Formula; Symmetry; Theory; L* value; a* (CIELAB colour); b* (CIELAB color); CIE 1976 a,b chroma
monoclinic La3Ir2Ga3; C2/m; DFT-r2SCAN; 78; 0.00; 3; 3
tetragonal RhAl4Ge; I41/amd; DFT-r2SCAN; 76; 1; -5; 5
Ni2RuSe4; P-1; DFT-r2SCAN; 75; 1; 4; 4
monoclinic ordered ScRhGa1.5Al0.5; Cm; DFT-r2SCAN; 76; 5; 3; 6
ZrNb3V8; P3m1; DFT-r2SCAN; 84; -2; 3; 3
La2ScAu3Ge4; P-4m2; DFT-r2SCAN; 77; 0.00; -2; 2
orthorhombic Y4Ni3Sn; Pmm2; DFT-r2SCAN; 79; -1; 5; 5
monoclinic Sc4Ni2Sn5; P2/m; DFT-r2SCAN; 81; 2; 3; 4
tetragonal CuMnTe2; P-4m2; r2SCAN+rVV10; 54; -12; -7; 14
trigonal La3Zn2Sn; P-3m1; DFT-r2SCAN; 80; -1; 1; 2
trigonal PtCuAg; P3m1; DFT-r2SCAN; 83; 1; 5; 5
ZrPd15In4; P4/mmm; DFT-r2SCAN; 84; 1; 4; 4
LaHgSi; Cmcm; DFT-r2SCAN; 82; -2; 10; 10
hexagonal Zr6NiTe2; P-62m; DFT-r2SCAN; 78; -1; 6; 6
tetragonal HfVSi; P4/nmm; DFT-r2SCAN; 79; -1; 2; 2
tetragonal Zr4Ir; I4/m; DFT-r2SCAN; 81; 0.00; 3; 3